Computed values

- bare (110) face of tungsten, reaction SiH2(NEt2)2 → SiH(NEt2)2* + H* (SiH2(NEt2)2 = bis(diethylamino)silane) at a full inhibitor layer of (dimethylamino)trimethylsilane (bound by SiMe3(NMe2) → SiC5H14N* + ½ H2; 2.0 per nm²), less one molecule per cell,, supercell area of 1.48 nm²: r²SCAN+rVV10 reacting Si-H distance at the transition state 2.01 Å, reacting H-W distance at the transition state 1.80 Å
- bare Co(0001), reaction Hf(NMe2)4 → C8H23HfN4* + H* (by C-H scission; Hf(NMe2)4 = tetrakis(dimethylamido)hafnium) at a full inhibitor layer of aniline (bound by aniline → C6H6N* + ½ H2; 2.0 per nm²), 1.47 nm² cell, gas at 10 Pa: transition-state theory on r²SCAN+rVV10 (remark: not checked against measurements; an unconfirmed saddle; the inhibitors move aside, over an unknown barrier; with estimated vibrations) Arrhenius activation energy of the reaction from the adsorbed state (250 °C) 0.55 eV, log10 of the prefactor of the reaction from the adsorbed state in s⁻¹ (250 °C) 9.9, log10 of the rate constant of the reaction from the adsorbed state in s⁻¹ (250 °C) 4.6, log10 of the reverse rate constant in s⁻¹ (250 °C) 11.7, log10 of the reaction probability per collision (250 °C) -7.2
- o-hafnium(IV) oxide in #29, Ru_i diffusion, path: the lowest for long-range travel along one line, charge +1: GGA-PBEsol (remark: a rival form or path lies close; not checked against measurements) migration volume (positive if pressure raises the barrier) 3.7 Å³
- α-quartz silicon(IV) oxide in #154, C–Zr defect pair (C_O–Zr_Si), charge +2, C1 symmetry, local vibrational mode: the only one, mainly a stretch of O-C: r²SCAN (remark: its lab check passed, but had no case like this) isotope shift of the harmonic wavenumber (¹³C in place of ¹²C at the defect's C) -37.2 cm-1, isotope shift of the harmonic wavenumber (¹⁸O in place of ¹⁶O at an O 1.27 Å from the defect's C) -31.4 cm-1
- gas-phase reaction Pd(OAc)2 → Pd(OAc) + OAc: r²SCAN-D4//PBE0-D3(BJ) (remark: not checked against measurements) bond dissociation enthalpy at 298 K 345.0 kJ/mol
- a-In–Ga–Zn–O with cation ratio In:Ga:Zn = 3:1:1, O atom (bonded to 3 In and 1 Zn; 3.42 Å from the defect) at an O vacancy holding two H (charge 0; as two H on metals; the missing O was bonded to 2 In and 2 Zn; nearest metals Zn at 1.9 Å, In at 2.2 Å, Zn at 2.5 Å, In at 2.5 Å and Zn at 3.0 Å): LAK on r²SCAN geometries (remark: such values missed their lab check; a learned potential made the glass) quadrupole coupling C_Q of ¹⁷O 1.52 MHz
- a-InGaZnO4 (low density, 5.53 g/cc), In atom (with a share of the trapped electrons; neighbours O at 2.09, 2.23, 2.38 and 2.40 Å; nearest metal Zn at 2.65 Å; 1.89 Å from the defect) at an O vacancy (charge 0; the missing O was bonded to 1 In, 1 Ga and 2 Zn; nearest metals In at 1.9 Å, Zn at 2.0 Å, Zn at 2.2 Å, Ga at 2.3 Å and Zn at 3.6 Å): LAK on r²SCAN geometries (remark: such values missed their lab check, which had only other elements; a learned potential made the glass) quadrupole coupling C_Q of ¹¹⁵In -363 MHz, field-gradient asymmetry η 0.48
- 2H-MoS2 in P63/mmc, C on S's site next to interstitial H, 2H polytype, at the measured lattice, charge -1, C3v symmetry, local vibrational mode: the highest of 5, mainly a stretch of C-H: r²SCAN isotope shift of the harmonic wavenumber (D in place of the defect's H) -816.5 cm-1, harmonic H/D wavenumber ratio (D in place of the defect's H) 1.359, isotope shift of the harmonic wavenumber (¹³C in place of ¹²C at the defect's C) -9.5 cm-1
- cristobalite-like GeSe2 in I-42d, Cr on Ge's site: HSE distance from the Cr atom to its nearest neighbour, Se (charge +1) 2.30 Å, displacement of the Cr atom from the lattice site (charge +1) 0.01 Å, distance from the Cr atom to its nearest neighbour, Se (charge 0) 2.33 Å, displacement of the Cr atom from the lattice site (charge 0) 0.01 Å, distance from the Cr atom to its nearest neighbour, Se (charge -1) 2.39 Å, displacement of the Cr atom from the lattice site (charge -1) 0.22 Å
- c-C(CH3)CH2CH2CH2CH on Al3Sc(111) with mixed Al/Sc termination: r²SCAN+rVV10//rev-vdW-DF2 (remark: the same calculation in rev-vdW-DF2 missed its lab check) adsorption energy (negative if bound) -0.68 eV, formation energy (against CH4(g) and H2(g)) 5.27 eV
- interstitial B at the (101) twin boundary in MnP-type NiSi, 0.99 solute atoms per nm²: r²SCAN (remark: not checked against measurements; a lower structure may exist) segregation energy from the same sort of site in bulk NiSi (negative if bound) (most stable site) -2.14 eV
- sinoite (disilicon dinitride oxide), Cu atom occupying a Si lattice site (Cu_Si), charge +1, spin 2, about C1 symmetry, nucleus: N with 2 Si at 1.76 Å and 1 Cu at 1.85 Å, 1.85 Å from the atom with the most spin: HSE net p spin on the atom (in its PAW sphere) 0.561 electrons
- NH2/NH-terminated β-Si3N4(0001) (6.0 NH2 nm⁻², 6.0 NH nm⁻²), reaction N-SiH2Cl* + H → N-SiHCl* + H2 (hydrogen abstraction by a radical; following N-H* + SiH2Cl2 → N-SiH2Cl* + HCl; the grafted Si is bonded to one NH of the surface), surface supercell of 1.50 nm²: ωB97M-V//r²SCAN+rVV10 (remark: not checked against measurements) adsorption energy before reaction (negative if bound) 0.06 eV, reaction energy (from the separated reactants to the separated products) -0.45 eV, reaction energy (from the separated reactants to the adsorbed products, before desorption) -0.51 eV, desorption energy of the gaseous product 0.06 eV
- BAs (boron monoarsenide) in #216, screw-oriented perfect dislocation, slip vector 1/2⟨110⟩, dislocation line ∥ ⟨110⟩, minimum-energy core of those found, 17 Å between the two cores of the dipole: HSE06 on r²SCAN geometries (remark: this method missed its lab check) highest filled level above the bulk valence band (with a bulk gap of 1.84 eV) 0.11 eV, lowest empty level above the bulk valence band (with a bulk gap of 1.84 eV) 1.38 eV
- gas-phase electron-impact dissociative ionization SnH + e⁻ → H⁺ + Sn + 2e⁻: ωB97M-V//ωB97X-D3(BJ) (remark: not checked against measurements; an atom's spin-orbit lowering may be too small) thermochemical threshold energy at 0 K 16.00 eV
- Ru(Me-amd)2(CO)2 adsorbed on Ru(0001), Me-amd: N,N'-dimethylacetamidinate: rev-vdW-DF2 (remark: this method missed its lab check) adsorption energy (negative if bound) -3.64 eV, formation energy (against Ru(s), CH4(g), NH3(g), H2O(g) and H2(g)) 9.51 eV